Calculated properties

ferroelectric orthorhombic HfO2, Pd_Hf center, atoms exchanged with reservoirs of the pure elements by HSE06 (remark: a hybrid suits this metal reservoir poorly; not checked against measurements) => formation energy E_f of the defect with charge -2 for a Fermi level at the top of the valence band 16.03 eV, formation energy E_f of the defect with charge -3 for a Fermi level at the top of the valence band 19.94 eV, formation energy E_f of the defect with charge -4 for a Fermi level at the top of the valence band 24.51 eV
cubic Y2O3, Mg_Y center, 24d Wyckoff site, 6 O neighbors at an average of 2.28 Å, most favourable growth conditions, Δμ_Mg = -4.85 eV and Δμ_Y = -8.04 eV relative to the elemental phases by r²SCAN with HSE06 band edges + a polaron self-interaction correction (remark: not checked against measurements) => formation energy E_f of the defect with charge 0 for a Fermi level at the top of the valence band 2.33 eV
monoclinic As2Te3, Mg_i center, under the most favourable growth conditions for the dopant, Δμ_Mg = -2.12 eV relative to the elemental phase by r²SCAN+rVV10 with HSE06 band edges (remark: a lower state may be missing; not checked against measurements) => formation energy E_f of the defect with charge +2 for a Fermi level at the top of the valence band 0.39 eV, formation energy (EF = Eg/2) 1.15 eV
zinc-blende Ge0.5Si0.5, Re_Ge center, optimal growth conditions for doping, Re at -1.16 eV and Ge at 0 eV on a chemical-potential scale where the pure elements are 0 by r²SCAN with HSE06 band edges + a hydrogenic model with r²SCAN's band mass (remark: not checked against measurements) => formation energy E_f of the defect with charge 0 for a Fermi level at the top of the valence band 3.92 eV
3C-SiC in F-43m, Cu_C center, optimal growth conditions for doping, Cu at -0.1 eV and C at -0.59 eV on a chemical-potential scale where the pure elements are 0 by r²SCAN with HSE06 band edges (remark: not checked against measurements) => formation energy E_f of the defect with charge +2 for a Fermi level at the top of the valence band 2.78 eV, formation energy E_f of the defect with charge -1 for a Fermi level at the top of the valence band 8.64 eV, formation energy (EF = Eg/2) 5.01 eV
cristobalite-like GeSe2 in I-42d, O_i center, atoms exchanged with reservoirs of the pure elements by HSE06 (remark: a lower state may be missing; not checked against measurements) => formation energy E_f of the defect with charge +2 for a Fermi level at the top of the valence band -1.38 eV, formation energy E_f of the defect with charge -2 for a Fermi level at the top of the valence band 3.61 eV
zinc-blende BP in F-43m, N_P center, optimal growth conditions for doping, N at -1.78 eV and P at 0 eV on a chemical-potential scale where the pure elements are 0 by r²SCAN with HSE06 band edges (remark: the defect may not keep this charge in a larger cell; not checked against measurements) => formation energy E_f of the defect with charge -1 for a Fermi level at the top of the valence band 5.86 eV
wurtzite CdSe in P63mc, Zn_i center, under the most favourable growth conditions for the dopant, Δμ_Zn = -0.2 eV relative to the elemental phase by r²SCAN+rVV10 with HSE06 band edges (remark: a lower state may be missing; the guest may have taken a host atom's site; not checked against measurements) => formation energy E_f of the defect with charge +2 for a Fermi level at the top of the valence band -1.06 eV, formation energy (EF = Eg/2) 0.53 eV